First-principles data

Crystal	Space group	System	Theory	E_vac − E_VBM [eV]
ordered MgS0.5Se0.5	No. 59	(100)-oriented surface, 7.5 Å thick layer	r2SCAN	5.41
AcCuF6	R-3m	(11-20) surface, 7.1 Å film	HSE06	10.66
Cd3O2Cl2	No. 14	(001)-oriented surface, 11.9 Å thick layer	EV93	5.85
CsRbOsO4	No. 82	(100)-oriented surface, 6.6 Å thick layer	HSEsol+SOC	4.35
Tl2MnCl2Br4	No. 139	(101)-oriented surface, 22.8 Å thick layer	r2SCAN	6.76
TiSiC2	P3m1	(11-20) surface, 8.1 Å film	PBEsol	4.38
SrO2	No. 71	(100)-oriented surface, 18.9 Å thick layer	r²SCAN+D3(BJ)-ATM	3.45
CuGeNO	No. 26	(010)-oriented surface, 13.5 Å thick layer	HSE06	6.23